First-principles data

| formula | symmetry | system | functional | remark | result |
|---|---|---|---|---|---|
| Li2NiIn | F-43m | (110) surface, thickness t = 6.5 Å | GGA-PBEsol | - | surface energy 1.0 J/m² |
| Co3Sn7 | Im-3m | Cd_Sn center (7-fold site), substitution level 1/28 | GGA-PBEsol | doubtful | substitution energy 0.1 eV |
| D022 niobium trialuminide | - | Pb_Nb center, substitution level 1/9 | r²SCAN | - | density of states within about 0.4 eV of the Fermi level 0.263 states/eV per atom |
| Ba6PtAs2 | C2/m | - | GGA-PBEsol | - | lattice constant a 20.42 Å; lattice constant b 4.621 Å; lattice constant c 9.426 Å; density 4.499 g/cm³; mean distance to the nearest neighbour 3.136 Å; β of the conventional cell 104.1 ° |